Simulation summary

1. reaction Mo((CH3)3CN)2(N(CH3)2)2(g) + 9 CH3CH2OH(g) → Mo(s) + 9 CH3CHO(g) + 2 N2(g) + 12 CH4(g): ωB97M(2) with measured sublimation enthalpies (remark: the same calculation in ωB97M-V missed its lab check) reaction enthalpy at 298 K -1.71 eV